First-principles data

mBJ gives KBiO2 in C2/c a computed TB-mBJ bandgap of 2.77 eV.